Calculated properties

According to r2SCAN with semicore states, an O atom (bonded to 3 In and 1 Ga at 1.98 to 2.31 Å) in amorphous In-Ga-Zn oxide (In:Ga:Zn = 3:2:1) (defect-free, quenched sample 5) (remark: such values missed their lab check; a learned potential made the glass) has a NQCC C_Q for ¹⁷O of 1.88 MHz.

According to LAK on r2SCAN geometries, an O atom (of a hydroxyl; neighbours Ga at 1.87 Å (which has 4 O), Zn at 2.00 Å (4 O); H at 0.966 Å; 0.97 Å from the defect) at interstitial H (charge +1; as a hydroxyl; nearest metals Ga at 2.4 Å, Zn at 2.6 Å, Ga at 3.2 Å, Zn at 3.4 Å and Zn at 3.6 Å) in a-GaZnO (Ga:Zn = 1:1) (remark: such values missed their lab check; a learned potential made the glass; includes a lasting rearrangement of the glass; the sign means little, as η is near 1) has a NQCC C_Q for ¹⁷O of 6.90 MHz and an electric field gradient asymmetry parameter of 0.97.

According to DFT (r2SCAN), an O atom (of a hydroxyl; neighbours In at 2.19 Å (which has 6 O), In at 2.34 Å (6 O), In at 2.49 Å (6 O); H at 0.979 Å; 0.98 Å from the defect) at interstitial H (charge +1; as a hydroxyl; nearest metals In at 2.5 Å, In at 2.7 Å, In at 2.7 Å, In at 2.8 Å and In at 2.9 Å) in a-InGaO (In:Ga = 2:1) (remark: such values missed their lab check; a learned potential made the glass) has a NQCC C_Q for ¹⁷O of -4.58 MHz and an electric field gradient asymmetry parameter of 0.60.

According to DFT (r2SCAN), an O atom (bonded to 1 In and 2 Ga; 3.51 Å from the defect) at an O vacancy (charge +2; the missing O was bonded to 2 In and 2 Ga; nearest metals Ga at 2.0 Å, Ga at 2.1 Å, In at 2.4 Å, In at 2.5 Å and Ga at 3.2 Å) in a-InGaO (In:Ga = 1:1) (remark: such values missed their lab check; a learned potential made the glass) has a NQCC C_Q for ¹⁷O of 4.15 MHz and an electric field gradient asymmetry parameter of 0.68.

At the HSE06 on r2SCAN geometries level, an O atom (bonded to 2 In and 1 Ga; 3.58 Å from the defect) at an O vacancy (charge +2; the missing O was bonded to 3 In and 1 Zn; nearest metals Zn at 2.1 Å, In at 2.3 Å, In at 2.4 Å, In at 2.6 Å and Ga at 3.8 Å) in amorphous mixed oxide of indium, gallium and zinc in the atomic proportions 3:1:1 (remark: such values missed their lab check; a learned potential made the glass) shows a NQCC C_Q for ¹⁷O of 5.42 MHz.

At the DFT (r2SCAN) level, an O atom (bonded to 1 In, 1 Ga and 1 Zn; 3.40 Å from the defect) at an O vacancy with one H 4.2 Å away (charge -1; as H on metal; the missing O was bonded to 2 In and 1 Zn; the metals nearest to the vacant site are In at 1.6 Å, In at 1.8 Å, Zn at 2.2 Å, Zn at 2.6 Å and In at 3.4 Å) in low-density amorphous InGaZnO₄ (5.24 g/cm³) (remark: such values missed their lab check; a learned potential made the glass; metals trap two of the electrons, and in HSE06 such forms are almost never as stable as charge +1) shows a NQCC C_Q for ¹⁷O of -4.34 MHz and an electric field gradient asymmetry parameter of 0.76.

At the LAK on r2SCAN geometries level, an O atom (bonded to 2 Ga and 1 Zn at 1.83 to 1.96 Å) in a-GaZnO (Ga:Zn = 2:1) (defect-free, quenched sample 7) (remark: such values missed their lab check; a learned potential made the glass) shows a NQCC C_Q for ¹⁷O of 5.52 MHz.

According to DFT (r2SCAN), an O atom (bonded to 4 Zn; 3.13 Å from the defect) at an O vacancy holding one H (charge +1; as H on metal; the missing O was bonded to 1 In and 3 Zn; nearest metals Zn at 1.7 Å, In at 1.9 Å, Zn at 2.2 Å, Zn at 2.7 Å and In at 3.3 Å) in a-InZnO (In:Zn = 1:2) (remark: such values missed their lab check; a learned potential made the glass; the sign means little, as η is near 1) has a NQCC C_Q for ¹⁷O of 2.42 MHz and an electric field gradient asymmetry parameter of 0.94.

At the LAK on r2SCAN geometries level, an O atom (bonded to 2 In and 2 Zn at 1.98 to 2.20 Å) in a-InZnO (In:Zn = 1:5) (defect-free, quenched sample 3) (remark: such values missed their lab check; a learned potential made the glass; the sign means little, as η is near 1) shows a NQCC C_Q for ¹⁷O of -2.84 MHz.

According to DFT (r2SCAN), an O atom (bonded to 3 Ga; 3.11 Å from the defect) at an O vacancy with two H 2.7 and 4.2 Å away (charge +2; as one H on metal and a hydroxyl; the missing O was bonded to 3 Ga; the metals nearest to the vacant site are Ga at 2.0 Å, Ga at 2.1 Å, Ga at 2.4 Å, Ga at 2.8 Å and Ga at 3.4 Å) in amorphous Ga-Zn oxide (Ga:Zn = 5:1) (remark: such values missed their lab check; a learned potential made the glass) has a NQCC C_Q for ¹⁷O of 6.65 MHz and an electric field gradient asymmetry parameter of 0.38.

According to LAK on r2SCAN geometries, an O atom (bonded to 1 Ga and 3 Zn; 2.88 Å from the defect) at an O vacancy (charge +2; the missing O was bonded to 2 In and 2 Zn; nearest metals In at 2.1 Å, Zn at 2.4 Å, In at 2.6 Å, Zn at 2.8 Å and Zn at 2.8 Å) in amorphous mixed oxide of indium, gallium and zinc in the atomic proportions 5:1:3 (remark: such values missed their lab check; a learned potential made the glass; includes a lasting rearrangement of the glass) has a NQCC C_Q for ¹⁷O of -1.29 MHz.

According to DFT (r2SCAN), an O atom (bonded to 2 In and 2 Zn; 2.70 Å from the defect) (the higher in coupling of 2 such) at an O vacancy with one H 4.6 Å away (charge -1; as H on metal; the missing O was bonded to 3 In and 1 Zn; the metals nearest to the vacant site are In at 1.7 Å, In at 2.3 Å, In at 2.5 Å, In at 2.5 Å and Zn at 3.5 Å) in amorphous In-Zn oxide (In:Zn = 1:1) (remark: such values missed their lab check; a learned potential made the glass; it may ionize in a larger cell; metals trap two of the electrons, and in HSE06 such forms are almost never as stable as charge +1) has a NQCC C_Q for ¹⁷O of -1.66 MHz and an electric field gradient asymmetry parameter of 0.58.

At the DFT (r2SCAN) level, an O atom (bonded to 3 Ga; to 4 Ga without the defect; 3.60 Å from the defect) at interstitial H (charge -1; as a hydroxyl; nearest metals Ga at 2.5 Å, Zn at 2.5 Å, Ga at 2.5 Å, Ga at 2.5 Å and Ga at 2.7 Å) in amorphous mixed oxide of indium, gallium and zinc in the atomic proportions 1:4:1 (remark: such values missed their lab check; a learned potential made the glass; metals trap two of the electrons, and in HSE06 such forms are almost never as stable as charge +1; includes a lasting rearrangement of the glass; the sign means little, as η is near 1) shows a NQCC C_Q for ¹⁷O of -4.42 MHz and an electric field gradient asymmetry parameter of 0.94.

According to DFT (r2SCAN), an O atom (bonded to 3 In; 3.58 Å from the defect) at an O vacancy holding one H (charge -1; as H on metal; the missing O was bonded to 2 In and 1 Ga; nearest metals In at 1.6 Å, Ga at 2.4 Å, In at 2.4 Å, Ga at 2.8 Å and Zn at 3.1 Å) in amorphous mixed oxide of indium, gallium and zinc in the atomic proportions 2:3:1 (remark: such values missed their lab check; a learned potential made the glass; metals trap two of the electrons, and in HSE06 such forms are almost never as stable as charge +1) has a NQCC C_Q for ¹⁷O of 5.76 MHz and an electric field gradient asymmetry parameter of 0.26.

At the r2SCAN with semicore states level, an O atom (bonded to 3 Ga at 1.81 to 2.09 Å) in glassy Ga₂O₃ (defect-free, quenched sample 5) (remark: such values missed their lab check; a learned potential made the glass; the sign means little, as η is near 1) shows a NQCC C_Q for ¹⁷O of -5.13 MHz.

At the HSE06 on r2SCAN geometries level, an O atom (bonded to 1 In and 2 Ga; 3.17 Å from the defect) at an O vacancy (charge +2; the missing O was bonded to 3 Ga; nearest metals Ga at 2.2 Å, Ga at 2.6 Å, Ga at 2.9 Å, Ga at 3.1 Å and Ga at 3.1 Å) in a-InGaO (In:Ga = 1:5) (remark: such values missed their lab check; a learned potential made the glass) shows a NQCC C_Q for ¹⁷O of 6.37 MHz.

At the HSE06 on r2SCAN geometries level, an O atom (bonded to 1 Ga and 3 Zn; 3.95 Å from the defect) at an O vacancy holding one H (charge +1; as H on metal; the missing O was bonded to 1 Ga and 3 Zn; nearest metals Ga at 1.8 Å, Zn at 2.1 Å, Zn at 2.6 Å, Zn at 2.8 Å and Ga at 3.2 Å) in a-GaZnO (Ga:Zn = 1:5) (remark: such values missed their lab check; a learned potential made the glass) shows a NQCC C_Q for ¹⁷O of -2.54 MHz.

According to LAK on r2SCAN geometries, an O atom (neighbours Ga at 1.83 Å (which has 4 O), In at 2.06 Å (5 O), In at 2.11 Å (5 O); 2.66 Å from the defect) at an O vacancy (charge +2; the missing O was bonded to 2 In and 1 Ga; nearest metals In at 2.3 Å, Ga at 2.6 Å, In at 2.8 Å, Zn at 3.0 Å and In at 3.8 Å) in amorphous mixed oxide of indium, gallium and zinc in the atomic proportions 4:1:1 (remark: such values missed their lab check; a learned potential made the glass) has a NQCC C_Q for ¹⁷O of 5.09 MHz and an electric field gradient asymmetry parameter of 0.25.

According to LAK on r2SCAN geometries, an O atom (bonded to 1 Ga and 2 Zn; 2.95 Å from the defect) at two interstitial H from a split H2 (charge 0; as one H on metal and a hydroxyl; the metals nearest to either H are In at 1.9 Å, Zn at 2.4 Å, Zn at 2.4 Å, Zn at 2.5 Å and Zn at 2.5 Å) in amorphous mixed oxide of indium, gallium and zinc in the atomic proportions 2:1:2 (remark: such values missed their lab check; a learned potential made the glass) has a NQCC C_Q for ¹⁷O of -2.93 MHz.

At the DFT (r2SCAN) level, an O atom (bonded to 4 In; to 3 In without the defect; 3.31 Å from the defect) at interstitial H (charge -1; as a hydroxyl; nearest metals In at 2.3 Å, In at 2.6 Å, In at 2.7 Å, In at 2.9 Å and In at 3.0 Å) in glassy In₂O₃ (remark: such values missed their lab check; a learned potential made the glass; metals trap two of the electrons, and in HSE06 such forms are almost never as stable as charge +1; includes a lasting rearrangement of the glass; the sign means little, as η is near 1) shows a NQCC C_Q for ¹⁷O of 2.87 MHz and an electric field gradient asymmetry parameter of 1.

According to LAK on r2SCAN geometries, an O atom (bonded to 2 In and 2 Zn at 1.93 to 2.26 Å) in a-InZnO (In:Zn = 5:1) (defect-free, quenched sample 7) (remark: such values missed their lab check; a learned potential made the glass) has a NQCC C_Q for ¹⁷O of -1.53 MHz.

According to HSE06 on r2SCAN geometries, an O atom (bonded to 3 Ga; 2.62 Å from the defect) at an O vacancy holding one H (charge -1; as H on metal; the missing O was bonded to 1 In and 2 Ga; nearest metals Ga at 1.6 Å, In at 1.7 Å, Ga at 2.1 Å, Ga at 3.2 Å and Ga at 3.8 Å) in a-InGaO (In:Ga = 1:2) (remark: such values missed their lab check; a learned potential made the glass; metals trap two of the electrons, and in HSE06 such forms are almost never as stable as charge +1) has a NQCC C_Q for ¹⁷O of 4.85 MHz.

According to LAK on r2SCAN geometries, an O atom (bonded to 2 In and 1 Ga at 1.86 to 2.14 Å) in amorphous In-Ga oxide (In:Ga = 3:1) (defect-free, quenched sample 8) (remark: such values missed their lab check; a learned potential made the glass) has a NQCC C_Q for ¹⁷O of 4.69 MHz.

According to LAK on r2SCAN geometries, an O atom (bonded to 2 Ga and 1 Zn; 2.75 Å from the defect) at an O vacancy holding one H (charge -1; as H on metal; the missing O was bonded to 1 Ga and 3 Zn; nearest metals Zn at 1.5 Å, Ga at 1.7 Å, Zn at 2.0 Å, Zn at 2.3 Å and Ga at 3.4 Å) in amorphous In-Ga-Zn oxide (In:Ga:Zn = 1:3:6) (remark: such values missed their lab check; a learned potential made the glass; metals trap two of the electrons, and in HSE06 such forms are almost never as stable as charge +1) has a NQCC C_Q for ¹⁷O of 5.33 MHz.

According to DFT (r2SCAN), an O atom (bonded to 3 In and 1 Zn; 2.78 Å from the defect) at an O vacancy (charge +2; the missing O was bonded to 2 In and 2 Zn; nearest metals Zn at 2.3 Å, In at 2.3 Å, In at 2.3 Å, Zn at 2.8 Å and Zn at 3.2 Å) in amorphous In-Ga-Zn oxide (In:Ga:Zn = 1:1:2) (remark: such values missed their lab check; a learned potential made the glass) has a NQCC C_Q for ¹⁷O of 0.71 MHz and an electric field gradient asymmetry parameter of 0.64.

According to r2SCAN with semicore states, an O atom (bonded to 2 Ga and 1 Zn at 1.84 to 2.03 Å) in amorphous mixed oxide of indium, gallium and zinc in the atomic proportions 1:2:1 (defect-free, quenched sample 5) (remark: such values missed their lab check; a learned potential made the glass) has a NQCC C_Q for ¹⁷O of 5.18 MHz.

At the HSE06 on r2SCAN geometries level, an O atom (bonded to 1 In and 3 Zn; 3.18 Å from the defect) at an O vacancy holding one H (charge -1; as H on metal; the missing O was bonded to 1 In and 3 Zn; nearest metals Zn at 1.9 Å, Zn at 2.0 Å, Zn at 2.1 Å, In at 2.2 Å and Zn at 3.1 Å) in a-InZnO (In:Zn = 1:3) (remark: such values missed their lab check; a learned potential made the glass; it may ionize in a larger cell; metals trap two of the electrons, and in HSE06 such forms are almost never as stable as charge +1; the sign means little, as η is near 1) shows a NQCC C_Q for ¹⁷O of -1.09 MHz.

According to LAK on r2SCAN geometries, an O atom (bonded to 1 In and 2 Ga; 3.95 Å from the defect) at an O vacancy holding one H (charge -1; as H on metal; the missing O was bonded to 1 In and 2 Zn; nearest metals Zn at 1.8 Å, Zn at 2.0 Å, In at 2.1 Å, In at 3.3 Å and Ga at 3.4 Å) in amorphous mixed oxide of indium, gallium and zinc in the atomic proportions 3:1:2 (remark: such values missed their lab check; a learned potential made the glass; it may ionize in a larger cell; metals trap two of the electrons, and in HSE06 such forms are almost never as stable as charge +1) has a NQCC C_Q for ¹⁷O of 4.79 MHz.